Computed values

compound  symmetry  case  functional  remark  result
Mg3B7O13F boracite  -  -  hybrid DFT (HSE06)  -  electronic permittivity 2.53; refractive index 1.59; birefringence 0.026; reflectance below the gap 0.052; electronic polarisability 17.6 Å³ per formula unit
TlHP2O7  P2_1/c  holes in the valence band  r²SCAN+SOC  The holes are so heavy that they may hop rather than move in bands, which the calculation assumes  Seebeck coefficient at 900 K (doping 1e+18 per cm³) 819 μV/K; Seebeck coefficient at 900 K (doping 1e+19 per cm³) 621 μV/K; Seebeck coefficient at 900 K (doping 1e+20 per cm³) 422 μV/K; Seebeck coefficient at 900 K (doping 1e+21 per cm³) 220 μV/K
Zr5Hf  P6/mmm  -  DFT (r2SCAN)  -  plasma energy 3.8 eV; root mean square Fermi speed 0.42 ×10⁶ m/s; states of both spins at Fermi level 0.70 per eV per atom; electron phonon coupling lambda 0.46; transport electron phonon coupling 0.46; phonon energy below which half of the transport coupling lies 14 meV
pseudobrookite-type TiSc2O5  -  -  DFT (r2SCAN)  -  static dielectric constant 21.4
Au2Ca  Imma  -  DFT (r2SCAN)  -  highest phonon frequency 209 cm-1; mean phonon frequency 99 cm-1; Debye temperature of the mean phonon frequency 191 K; widest phonon gap 0 cm-1; zero point energy 18.5 meV/atom; isochoric specific heat at 298 K 0.168 J/(g K)
UBaSi2O8  Cmcm  holes in the valence band  HSE06+SOC  The holes are so heavy that they may hop rather than move in bands, which the calculation assumes  highest power factor over relaxation time (300 K) 8.4 ×10¹⁰ W/(m K² s); highest power factor over relaxation time (600 K) 11 ×10¹⁰ W/(m K² s); highest power factor over relaxation time (900 K) 11 ×10¹⁰ W/(m K² s)
LaAg2O4  C2/c  -  r²SCAN and HSE06  -  static dielectric constant 15.1
MoSi2-type CuHf2  I4/mmm  -  PBEsol+SOC  -  plasma energy 3.4 eV; root mean square Fermi speed 0.42 ×10⁶ m/s; states of both spins at Fermi level 0.46 per eV per atom; electron phonon coupling lambda 0.29; transport electron phonon coupling 0.31; phonon energy below which half of the transport coupling lies 12 meV